First-principles data

[r²SCAN+rVV10] MnGeO4 in I41md: ρ_calc = 5.74 g/cm^3, E_compound − E_competing phases = 7 meV atom⁻¹, cohesive energy per atom = 5.11 eV/atom
[DFT (r2SCAN)] Ni8PdPt3Ir4O32 in Pmmm: ρ_calc = 8.32 g/cm^3, E_compound − E_competing phases = 33 meV atom⁻¹, cohesive energy per atom = 4.53 eV/atom, electronic density of states at the Fermi level N(E_F) = 0.31 per eV per atom
[DFT (r2SCAN)] MgNiPt2 in P4/mmm: ρ_calc = 13.91 g/cm^3, E_compound − E_competing phases = 19 meV atom⁻¹, cohesive energy per atom = 4.95 eV/atom, electronic density of states at the Fermi level N(E_F) = 0.57 per eV per atom
[DFT (r2SCAN)] LiCa4LaMg2S8 in C2/m: ρ_calc = 2.93 g/cm^3, E_compound − E_competing phases = 57 meV atom⁻¹, cohesive energy per atom = 4.68 eV/atom
[DFT (r2SCAN)] Cu9Au2Ge in P4/mmm: ρ_calc = 11.21 g/cm^3, E_compound − E_competing phases = 16 meV atom⁻¹, cohesive energy per atom = 3.83 eV/atom, electronic density of states at the Fermi level N(E_F) = 0.30 per eV per atom
[DFT (r2SCAN)] Fe2O3 in Pbca: ρ_calc = 5.39 g/cm^3, E_compound − E_competing phases = 36 meV atom⁻¹, cohesive energy per atom = 5.22 eV/atom; vs lab value: Fe2O3 (R-3c): cohesive energy = 5.04 eV per atom (heats of formation); Fe2O3 (hematite, R-3c): density = 5.25 g/cm³
[DFT (r2SCAN)] ThMo6As2Te6 in R-3: ρ_calc = 8.04 g/cm^3, E_compound − E_competing phases = 89 meV atom⁻¹, cohesive energy per atom = 4.37 eV/atom, electronic density of states at the Fermi level N(E_F) = 0.35 per eV per atom
[DFT (r2SCAN)] Ca2ThIr2 in I4/mmm: ρ_calc = 8.99 g/cm^3, E_compound − E_competing phases = 95 meV atom⁻¹, cohesive energy per atom = 5.43 eV/atom, electronic density of states at the Fermi level N(E_F) = 0.59 per eV per atom
[DFT (r2SCAN)] monoclinic LaTaO4: ρ_calc = 7.46 g/cm^3, E_compound − E_competing phases = 96 meV atom⁻¹, cohesive energy per atom = 7.30 eV/atom
[DFT (r2SCAN)] MnAl2Ge in Cmcm: ρ_calc = 5.06 g/cm^3, E_compound − E_competing phases = 103 meV atom⁻¹, cohesive energy per atom = 3.67 eV/atom, electronic density of states at the Fermi level N(E_F) = 0.15 per eV per atom
[DFT (r2SCAN)] Ho3TaO7 in P1: ρ_calc = 9.27 g/cm^3, E_compound − E_competing phases = 18 meV atom⁻¹
[DFT (r2SCAN)] ScWMo2 in P4/nmm: ρ_calc = 9.94 g/cm^3, E_compound − E_competing phases = 24 meV atom⁻¹, electronic density of states at the Fermi level N(E_F) = 0.55 per eV per atom
[DFT (r2SCAN)] Ca9Mo2O9 in I4/mmm: ρ_calc = 4.11 g/cm^3, cohesive energy per atom = 5.57 eV/atom
[DFT (r2SCAN)] EuY17Ga5SiO36 in Cm: ρ_calc = 5.43 g/cm^3, E_compound − E_competing phases = 17 meV atom⁻¹, cohesive energy per atom = 6.68 eV/atom
[r²SCAN+rVV10] BaLu2Hf4S12 in C2/m: ρ_calc = 5.11 g/cm^3, E_compound − E_competing phases = 33 meV atom⁻¹, cohesive energy per atom = 5.96 eV/atom
[DFT (r2SCAN)] Ba2Pt2Al in Fdd2: ρ_calc = 8.64 g/cm^3, E_compound − E_competing phases = 57 meV atom⁻¹, cohesive energy per atom = 4.66 eV/atom, electronic density of states at the Fermi level N(E_F) = 0.50 per eV per atom
[r²SCAN+U] NiAs2O4 in P4_2/mbc: ρ_calc = 4.70 g/cm^3, E_compound − E_competing phases = -40 meV atom⁻¹
[r²SCAN+rVV10] Si2As2O7 in P-1: ρ_calc = 3.00 g/cm^3, E_compound − E_competing phases = 66 meV atom⁻¹, cohesive energy per atom = 5.44 eV/atom
[r²SCAN+rVV10] Na3Sn2GeP3 in P31m: ρ_calc = 3.62 g/cm^3, E_compound − E_competing phases = 19 meV atom⁻¹, cohesive energy per atom = 3.15 eV/atom
[DFT (r2SCAN)] Be4AlC2N in P3m1: ρ_calc = 2.72 g/cm^3, E_compound − E_competing phases = 70 meV atom⁻¹, cohesive energy per atom = 5.40 eV/atom
[DFT (r2SCAN)] SrMg4Ge3 in P4/mmm: ρ_calc = 3.70 g/cm^3, E_compound − E_competing phases = 0 meV atom⁻¹, cohesive energy per atom = 3.00 eV/atom, electronic density of states at the Fermi level N(E_F) = 0.10 per eV per atom
[DFT (r2SCAN)] NaLa12Sn2VO24 in R3: ρ_calc = 5.86 g/cm^3, E_compound − E_competing phases = 70 meV atom⁻¹, cohesive energy per atom = 6.46 eV/atom
[DFT (r2SCAN)] MgZn2BeS4 in Pc: ρ_calc = 3.21 g/cm^3, E_compound − E_competing phases = 32 meV atom⁻¹, cohesive energy per atom = 3.72 eV/atom
[DFT (r2SCAN)] PtRuO4 in Cmmm: ρ_calc = 9.30 g/cm^3, E_compound − E_competing phases = 7 meV atom⁻¹, cohesive energy per atom = 4.81 eV/atom, electronic density of states at the Fermi level N(E_F) = 0.06 per eV per atom